Computed values

r²SCAN gives LaNiSb (space group P63/mmc) a density of 7.42 g/cm³, an energy above competing phases of 55 meV/atom, a cohesive energy of 4.68 eV/atom and a states at Fermi level of 0.34 per eV per atom. BEEF-vdW gives Cr3Pt (space group Pm-3n) a density of 10.66 g/cm³ and a states at Fermi level of 0.61 per eV per atom. r2SCAN+D4 gives Sb2O2(SO4) (space group C2/c) a density of 4.50 g/cm³ and an energy above competing phases of 19 meV/atom. Measurements on Sb2O2(SO4) (phase not stated) find a density of 4.89 g/cm³ (298 K). r²SCAN predicts that LaLuMg2 (space group Fm-3m) has a density of 5.27 g/cm³, an energy above competing phases of 30 meV/atom, a cohesive energy of 3.00 eV/atom and a states at Fermi level of 1.04 per eV per atom. r²SCAN predicts that EuCo$_6$Ni$_6$B$_6$ (space group R-3m) has a density of 8.16 g/cm³, an energy above competing phases of 15 meV/atom, a cohesive energy of 5.31 eV/atom and a states at Fermi level of 0.78 per eV per atom. PBE predicts that Mg$_3$In (space group Fm-3m) has a density of 3.40 g/cm³, an energy above competing phases of 47 meV/atom, a cohesive energy of 1.74 eV/atom and a states at Fermi level of 0.40 per eV per atom. r²SCAN gives Li$_2$Hg (space group P6/mmm) a density of 6.95 g/cm³, an energy above competing phases of 42 meV/atom, a cohesive energy of 1.49 eV/atom and a states at Fermi level of 0.36 per eV per atom. r²SCAN gives silicon dioxide (space group I-42d) a density of 2.23 g/cm³, an energy above competing phases of 6 meV/atom and a cohesive energy of 6.47 eV/atom. As measured, SiO2 (cristobalite) has a cohesive energy of 1845 kJ/mol. As measured, SiO2 (phase not stated) has a density of 2.65 g/cm³ (crystalline). r²SCAN predicts that PbY2Th2O6 (space group I4/mmm) has a density of 8.12 g/cm³, an energy above competing phases of 18 meV/atom, a cohesive energy of 7.18 eV/atom and a states at Fermi level of 0.11 per eV per atom. r²SCAN gives K3Au5Cd2 (space group Cmmm) a density of 7.85 g/cm³, an energy above competing phases of 44 meV/atom, a cohesive energy of 2.47 eV/atom and a states at Fermi level of 0.31 per eV per atom. r²SCAN gives hafnium titanate (space group P2$_1$/c) a density of 7.16 g/cm³, an energy above competing phases of 28 meV/atom and a cohesive energy of 7.27 eV/atom. In the lab, HfTiO4 (Pbcn) shows a density of 7.21 g/cm³. r²SCAN gives YCo$_2$B$_2$ (space group I4/mmm) a density of 6.45 g/cm³, an energy above competing phases of -48 meV/atom, a cohesive energy of 5.72 eV/atom and a states at Fermi level of 0.30 per eV per atom. r²SCAN predicts that LiGe2As3 (space group Imm2) has a density of 4.53 g/cm³, an energy above competing phases of 40 meV/atom, a cohesive energy of 3.19 eV/atom and a states at Fermi level of 0.03 per eV per atom. r²SCAN gives CdHTeF (space group P6$_3$) a density of 4.49 g/cm³, an energy above competing phases of 50 meV/atom and a cohesive energy of 2.70 eV/atom. r²SCAN gives RaBaNi$_2$O$_6$ (space group P-6m2) a density of 7.03 g/cm³, an energy above competing phases of 4 meV/atom and a cohesive energy of 4.91 eV/atom. r2SCAN+rVV10 gives Sr$_2$ZnN$_2$ (space group I4/mmm) a density of 4.76 g/cm³, an energy above competing phases of -147 meV/atom and a cohesive energy of 3.80 eV/atom.